Calculated properties

Task: estimate the r²SCAN result for tetragonal Cu$_2$Y$_2$O$_2$SeS (P4mm).
Answer: electron DOS effective mass 0.37 m_0, N$_c$ at 300 K 5.6e+18 per cm³, energy separation to the next conduction band 0.55 eV, hole effective mass m$_h$* 1.0 m_0, effective hole mass for density of states calculations 2.8 m_0 and valence band effective density of states N$_v$ at 300 K 1.2e+20 per cm³

Task: estimate the r²SCAN+U result for triclinic vanadium oxide V$_5$O$_{12}$ (P1).
Answer: electron DOS effective mass 3.3 m_0, N$_c$ at 300 K 1.5e+20 per cm³, spacing of the two lowest conduction bands in the spin channel of the CBM 0.09 eV, energy of the opposite-spin conduction band minimum above the CBM 0.10 eV, hole effective mass m$_h$* 3.7 m_0 and effective hole mass for density of states calculations 2.3 m_0

Q: What does r²SCAN give for monoclinic LaC$_2$IO$_6$ (C2/c)?
A: The electron DOS effective mass is 8.3 m_0, the N$_c$ at 300 K is 6e+20 per cm³, the energy separation to the next conduction band is 0.06 eV, the hole effective mass m$_h$* is 7.9 m_0, the effective hole mass for density of states calculations is 15 m_0 and the valence band effective density of states N$_v$ at 300 K is 1.4e+21 per cm³.

Task: estimate the r²SCAN+rVV10 result for Sr2YbSbBr3 (P4/mmm).
Answer: electron DOS effective mass 0.94 m_0, N$_c$ at 300 K 2.3e+19 per cm³, energy separation to the next conduction band 0.00 eV, hole effective mass m$_h$* 28 m_0, effective hole mass for density of states calculations 21 m_0 and valence band effective density of states N$_v$ at 300 K 2.3e+21 per cm³

Task: estimate the r²SCAN+rVV10 result for monoclinic C$_2$H$_8$N$_8$O$_6$Sr (C2/c).
Answer: electron DOS effective mass 17 m_0, N$_c$ at 300 K 1.7e+21 per cm³, energy separation to the next conduction band 0.00 eV, hole effective mass m$_h$* 11 m_0, effective hole mass for density of states calculations 7.2 m_0 and valence band effective density of states N$_v$ at 300 K 4.9e+20 per cm³

Task: estimate the r²SCAN+rVV10 result for C11H10Cl2CuIN2S2 (P-1).
Answer: electron DOS effective mass 15 m_0, N$_c$ at 300 K 1.5e+21 per cm³, energy separation to the next conduction band 0.00 eV, effective hole mass for density of states calculations 17 m_0, valence band effective density of states N$_v$ at 300 K 1.7e+21 per cm³ and VB1–VB2 splitting 0.07 eV

Task: estimate the r²SCAN+U result for monoclinic BaGeMoO$_5$ (C2/c).
Answer: electron DOS effective mass 6.4 m_0, N$_c$ at 300 K 4e+20 per cm³, spacing of the two lowest conduction bands in the spin channel of the CBM 0.00 eV, hole effective mass m$_h$* 0.57 m_0, effective hole mass for density of states calculations 5.1 m_0 and valence band effective density of states N$_v$ at 300 K 2.9e+20 per cm³

Task: estimate the r²SCAN+rVV10 result for C16H6N4O4 (P21).
Answer: electron DOS effective mass 4.2 m_0, N$_c$ at 300 K 2.2e+20 per cm³, energy separation to the next conduction band 0.00 eV, hole effective mass m$_h$* 7.0 m_0, effective hole mass for density of states calculations 7.4 m_0 and valence band effective density of states N$_v$ at 300 K 5e+20 per cm³